DFT results

Y2HgSe4 in P-3m1, (01-11) facet by r2SCAN+rVV10 (remark: may be polar) → surface energy σ 0.55 J m-2